BaV2O5 (space group Pmmn) | r2SCAN+U | electron effective mass along a 1.1 m_0 | electron effective mass me* along the c direction 14 m_0
FrLi2Bi (space group Pmmn) | r2SCAN+rVV10 | me*[010] 0.14 m_0 | electron effective mass me* along the c direction 0.14 m_0 | electron effective mass along a 0.15 m_0
barium tin oxide (space group R-3) | r²SCAN | conduction-band effective mass parallel to the ab plane 0.37 m_0 | electron effective mass me* along the c direction 0.49 m_0; vs experiment: BaSnO3 (Pm-3m): electron mass = 0.4 m_e (film, 298 K, La-doped, epitaxial on (001) SrTiO3, from thermopower vs carrier density); BaSnO3 (cubic perovskite, Pm-3m): electron mass = 0.19 m_e (film, 1.6e+19 carriers per cm³, at or below this carrier density)
Fr3O4At (space group Imm2) | r2SCAN+rVV10 | electron effective mass along a 0.72 m_0 | electron effective mass me* along the c direction 0.99 m_0 | me*[010] 3.3 m_0
CoFeSe2 (space group P-4m2) | r2SCAN+rVV10 | conduction-band effective mass parallel to the ab plane 5.3 m_0 | electron effective mass me* along the c direction 12 m_0
Ni3VSb2(PO4)6 (space group R3) | r2SCAN+U | conduction-band effective mass parallel to the ab plane 3.5 m_0 | electron effective mass me* along the c direction 18 m_0
GaIrCl6 (space group C2) | r2SCAN+rVV10 | electron m* at 4° relative to [101] 1.6 m_0 | me*[010] 4.7 m_0 | electron m* at 4° relative to [10−1] 24 m_0
rhodium sulphate (space group R-3) | r²SCAN | conduction-band effective mass parallel to the ab plane 5.6 m_0 | electron effective mass me* along the c direction 6.0 m_0
YSiBO5 (space group P31) | r²SCAN | conduction-band effective mass parallel to the ab plane 3.4 m_0 | electron effective mass me* along the c direction 2.6 m_0
BaLaBi2Se6 (space group P21/c) | r2SCAN+rVV10 | electron mass in a direction 17° away from the perpendicular to the b–c plane 0.14 m_0 | electron effective mass in a direction tilted 17 degrees from the c axis 0.67 m_0 | me*[010] 30 m_0
MgSc2SnO6 (space group R3) | r²SCAN | conduction-band effective mass parallel to the ab plane 0.63 m_0 | electron effective mass me* along the c direction 0.57 m_0
K2SnF6 (space group P-3m1) | r²SCAN | conduction-band effective mass parallel to the ab plane 0.69 m_0 | electron effective mass me* along the c direction 0.77 m_0